crystal & symmetry & system & theory & remark & result \\
\hline
SiO2 & I4/mmm, tetragonal & - & PBE+D3 & doubtful & hole effective mass mh* harmonically averaged over directions 1.677 mₑ \\
Zn2Ni5Fe3 & P4/mmm, tetragonal & - & MACE-MPA-0 (machine-learned potential) & - & elastic tensor component C44 108.6 GPa \\
AgZr2C & P6_3/mmc, hexagonal & - & revTPSS & - & DOS near EF (about ±0.2 eV) 0.851 states/eV per atom \\
ReSSe & - & sheet & PBE & - & DOS near EF (about ±0.2 eV) 0.701 states/eV per atom; mean in-plane stiffness (2D Young's modulus) 86.17 N/m \\
Zn2CdMgO4 & P3m1, trigonal & - & HSE06@PBE & - & calculated VBM–CBM gap 2.04 eV \\
B6N5As & P-62m, hexagonal & - & rev-vdW-DF2 & - & volumetric mass density 2.808 g/cm^3; mean distance to the closest neighbouring atom 1.512 Å; lattice constant a 4.619 Å; c-axis length 6.716 Å; average As-site bond length (3 nearest neighbors) 1.813 Å \\
Dy12Mn2Co3Pb & Immm & - & PBE & - & formation enthalpy -0.15 eV/atom \\
BiPb2TaO6 & Pmm2 & - & PBEsol & - & volume per atom 16.7 Å³/atom \\
α-MoSi2 & I4/mmm & - & r2SCAN & doubtful: it includes the strain energy of another functional's geometry & energy per atom referenced to the P6222 structure -35.35 meV per atom \\
AlBN2 & Pmm2, orthorhombic & at 4.5 GPa & PBE0 & doubtful: the step to a band edge, which was taken from another method's bands, may not hold here & calculated smallest valence-to-conduction band gap at the same k-point 4.941 eV \\
In2TeSe & Cm & - & PBE+D3(BJ) & - & volume per atom 32.4 Å³/atom \\
Ga3InN4 & Amm2, orthorhombic & -0.5% biaxial strain in the (010) plane & PBE & - & hole effective mass mh* harmonically averaged over directions 0.242 mₑ; E_strained − E_unstrained 0.691 meV per atom; average in-plane stress (tensile positive) -1.607 GPa \\